Calculated properties

According to PBEsol on r2SCAN geometries, a struck O lattice atom in HfO2 (baddeleyite, monoclinic, a < b < c, β = 99°, PKA with 3 Hf nearest bonded neighbours, 192 atoms, 0 K, PKA [0.28 -0.91 -1], angle to a bonded-neighbour direction 45°, impact parameter 0.3 Å relative to the O atom 2.5 Å ahead, ER = 39.1 eV, single trajectory) (remark: not checked against measurements; the pseudopotentials are a few % off in the closest collision) has a potential energy over the perfect crystal's (at the trajectory's highest frame) of 27.90 eV.
At the RPBE on r2SCAN geometries level, a recoiling P atom in InP (F-43m) (bonded to 4 In, 144-atom cell at 0 K, kicked along [0.75 0.4 1], 54° from pointing at a bonded neighbour, on a line that passes 1.4 Å from the P atom 3.9 Å ahead, one trajectory after a recoil of 10.9 eV) (remark: not checked against measurements; may be off, as a trajectory didn't conserve energy well) shows a potential energy over the perfect crystal's (at the trajectory's highest frame) of 8.34 eV.
At the DFT (r2SCAN) level, a recoiling Si atom in Si2N2O (sinoite structure, axes c < b < a, bonded to 3 N and 1 O, 200-atom cell at 0 K, kicked along [-0.25 0.69 1], 46° from pointing at a bonded neighbour, on a line that passes 0.5 Å from the O atom 3.3 Å ahead, one trajectory after a recoil of 46.9 eV) (remark: not checked against measurements) shows a potential energy over the perfect crystal's (at the trajectory's highest frame) of 35.39 eV.
At the HSE06 on r2SCAN geometries level, a struck F lattice atom in AlF3 (α-AlF3 structure, PKA bonded to 2 Al, 176-atom cell, T = 0 K, PKA direction [-0.74 -0.26 1 0.58], 97° off the closest bond direction, path passing 0.1 Å from the F atom 2.9 Å downstream, one run with E_PKA = 24.8 eV) (remark: not checked against measurements) shows a potential energy over the perfect crystal's (at the trajectory's highest frame) of 16.14 eV.